## rhombohedral Al2O3(01-12)/GeSe(100) heterojunction
r²SCAN+rVV10 with HSE06 band edges results
valence offset (film less substrate): -3.41 eV
conduction offset (film less substrate): 3.46 eV

## LaPd3(100)/Cu(100) interface, lattice match 4
r²SCAN+rVV10 results
work of separation: 3.50 J/m²
shortest distance across: 2.52 Å
contact potential: 0.298 eV

## amorphous Al0.8La0.2O1.5/GaN interface
dielectric-dependent PBE0 results
remark: a learned potential made the glass
theoretical insulator gap: 6.72 eV

## NaCl(100)/GeSe(001) heterojunction, lattice match 3
r²SCAN+rVV10 with HSE06 band edges results
valence offset (film less substrate): -2.81 eV
conduction offset (film less substrate): 2.55 eV